GGA-PBEsol gives the (100) surface of TeSe5 (C2) (5.3 Å film) a mean nearest-neighbour distance of 2.552 Å, a height difference between the highest and lowest nuclei in the film of 3.040 Å and a shortest interatomic distance of 2.433 Å. WC gives the (010) ordered Sn0.5Si0.5O2 surface (P2_12_12, #18) (4.9 Å film) a conduction band minimum below the vacuum level of 4.9 eV.